Calculated properties

With DFT (r2SCAN), we obtain for YPdSn2 (space group P4/nmm) a reflectance (450 nm) of 46 %, a reflectance (550 nm) of 69 %, a reflectance (633 nm) of 75 % and a reflectance (650 nm) of 76 %.
Calculations on ordered PtTe1.5S0.5 (space group C2/m, No. 12) with r2SCAN+rVV10 yield a field gradient Vzz (S) of -7.02 ×10²¹ V/m², a field gradient's asymmetry (S) of 0.09, a quadrupole coupling size (S) of 11.8 MHz and a highest NQR line (S) of 5.90 MHz.
Calculations on TiNiZnIn (space group F-43m, No. 216) with DFT (r2SCAN) yield an interband ε2 (0.5 eV) of 5.2, an interband ε2 (0.75 eV) of 14, an interband ε2 (1 eV) of 26, an interband ε2 (1.25 eV) of 30, an interband ε2 (1.5 eV) of 18 and an interband ε2 (2 eV) of 13.
With r2SCAN+rVV10, we obtain for WSe2 (space group P-6m2) a distance to the next valence band of 1.33 eV.
With DFT (r2SCAN), we obtain for La4Au (space group I4/m) an interband ε2 (0.5 eV) of 78, an interband ε2 (0.75 eV) of 54, an interband ε2 (1 eV) of 41, an interband ε2 (1.25 eV) of 37, an interband ε2 (1.5 eV) of 34 and an interband ε2 (2 eV) of 21.
With DFT (r2SCAN), we obtain for TmZnSn2 (space group P4/nmm) an absorption of a small sphere in water (400 to 700 nm) of 11 μm²/μm³ and an absorption of a small sphere in water (700 to 1350 nm) of 6.0 μm²/μm³.
With DFT (r2SCAN), we obtain for Mo2CoIr5 (space group Amm2, No. 38) (remark: metallic, and in good metals electrons carry most of the heat) a bulk over shear modulus of 1.87, a longitudinal sound speed of 5.64 km/s, a transverse sound speed of 3.15 km/s, a mean sound speed of 3.51 km/s, a Debye temperature of 433 K and a minimum lattice thermal conductivity of 1.1 W/(m K).
Calculations on EuPt2Si2 (space group P4/nmm, No. 129) with r2SCAN+U yield a Curie Weiss temperature of -22 K.